Computed values

Compound  Symmetry  Theory  Magnetic moment [μB/atom]
Cu2 In1 Y6  Immm  r2SCAN  0.05
Au1 In3 O6  P-1  r2SCAN  0.00